4H-SiC, Pd_Si, site 2b, first coordination shell 4 × C, average site–C distance 1.89 Å | r²SCAN (remark: the spin is unsure) | on-site magnetic moment of Pd in the 0 charge state, integrated over the PAW sphere: 0.60 μ_B | on-site magnetic moment of Pd in the -1 charge state, integrated over the PAW sphere: 0.97 μ_B | on-site magnetic moment of Pd in the -2 charge state, integrated over the PAW sphere: 0.71 μ_B
extra Pd atom adsorbed on the terminating Pd/Si layer of Fe2P-type Pd2Si(11-21), lowest-energy displacement pattern found for the top atoms in the termination's own unit cell | PBEsol + transition-state theory with r²SCAN vibrations (remark: the same calculation in r2SCAN missed its lab check on pure metals' adatoms; the vibrations may not be converged with the k-points; the crystal distorts easily, so it may depend on the cell; may be far off, as the crystal is nearly unstable; the path runs obliquely to this direction) | log₁₀(D_⊥ / cm² s⁻¹) of the defect at 300 °C, perpendicular to [11-2]: -7.1 | log10 of the surface diffusion coefficient for mass transport times layer thickness, δD_s in cm³/s, at 100 °C across [11-2] for the stoichiometric crystal: -30.4 | log10 of the surface diffusion coefficient for mass transport times layer thickness, δD_s in cm³/s, at 300 °C across [11-2] for the stoichiometric crystal: -22.9 | log10 of the surface diffusion coefficient for mass transport times layer thickness, δD_s in cm³/s, at 400 °C across [11-2] for the stoichiometric crystal: -20.7
gas-phase negative ion formation via e⁻ + CHClI2 → CHClI + I⁻ | PBE0-D3(BJ)//ωB97X-D3(BJ) (remark: not checked against measurements) | 0 K thermochemical limit for the reaction: -1.14 eV
H interstitial in amorphous In-Ga-O (In:Ga = 3:1), sample #5 (180 atoms), Fermi level at the CBM, relative to ½H2 | r²SCAN (remark: a learned potential made the glass; the activation energy is too high, to judge by measurements) | formation plus migration energy for long-range diffusion, from the lowest-energy site, charge state +1: 0.03 eV
W (110), bare, reaction SiH2I2 → SiH2I* + I* at a full inhibitor layer of (dimethylamino)trimethylsilane (bound by SiMe3(NMe2) → SiC5H14N* + ½ H2; 2.0 per nm²), surface cell area 1.48 nm² | r²SCAN+rVV10 (remark: not checked against measurements; the inhibitors move aside, over an unknown barrier; the top may be a constrained point on the way into the layer) | ΔE_TS (vs. separated reactants): 0.16 eV
isolated neutral Al–Co diatomic system, lowest-energy spin-unrestricted solution found | scalar-relativistic PBE0 (remark: unlike r2SCAN's) | 2M_S at R = 1.3 Å: 2
O-transfer step from adsorbed CH3CO to the Ir(111) surface, CH3CO* → CH3C* + O* | optB88-vdW//rev-vdW-DF2 (remark: the same calculation in rev-vdW-DF2 missed its lab check) | intrinsic activation energy of the surface step, from the adsorbed reactant: 1.51 eV
α-cristobalite SiO2(101) with 4.9 single silanols per nm², band of the antisymmetric deformation of CH3 bonded to N (mixed with the antisymmetric deformation of CH3 bonded to C; 4 modes per cell) at the reacting site after the step O-H* + Mo(NtBu)2(NMe2)2 → O-Mo(NtBu)2(NMe2)* + HNMe2, 1.6 nm² cell | r²SCAN+rVV10 (remark: such values missed their lab check in r2SCAN+rVV10; the product may have lower forms) | intensity-weighted average harmonic wavenumber: 1478 cm-1 | harmonic vibrational frequency upon H-to-D isotopic substitution: 1062 cm-1
aqueous cleavage of the Sn-O bond of Sn(OH)3-OIn(OH)2(H2O) (a cluster model of an oxide of In, Ga, Zn or Sn, such as IGZO or ITO) by HF with H3O⁺, 1 M pre-complexed etchant, +3 explicit H2O, new metal-ligand bond forms first | PBE0-D3(BJ)/SMD//B3LYP-D4 (remark: this method missed its lab check; the change with temperature is unreliable; the metal has fewer neighbors than in many solids, so may react far more easily than its film; the metal may hold too few waters; ωB97M-V's barriers on metals are below measured ones; forms with a further bridge, which can be much lower, were left out) | log10 of the Eyring rate constant per bond (s⁻¹) at 80 °C and 1 M preassociated etchant: 5.4
single N-for-Se substitution in a freestanding 2H-WSe2 monolayer strained in plane to ε_xx = ε_yy = −2% | HSE (remark: such sites, shapes and spins missed their lab check) | N_↑ − N_↓ (q = -1): 0.0 μ_B | d_min(N–W) in charge state -1: 1.99 Å | net Bader charge of N in the -1 charge state: -1.33 e
InGaZnO4 [P2/m], Zn on Ga's site, with its cations ordered, in its lowest form at each charge | r²SCAN (remark: not checked against measurements) | relaxation volume for q = -1, E_F at the VBM: 1.3 Å3 | V_rel (q = -1, E_F = CBM): -1.9 Å3 | dE_f/dε_∥ ((001) biaxial strain, tension positive, charge state -1, E_F = E_VBM): -79 meV/% | formation energy strain slope, uniaxial tension ∥ [100], q = -1, E_F − E_VBM = 0: -8 meV/%
gaseous SiF2(OSiH3), name: difluoro(siloxo)silicon | r²SCAN-D4//ωB97X-D3(BJ) (remark: not checked against measurements) | IP_vert: 9.59 eV | adiabatic IE: 8.03 eV | electron affinity at the fixed neutral geometry: 1.18 eV | electron affinity (adiabatic): 2.04 eV | vertical detachment energy of the anion: 3.01 eV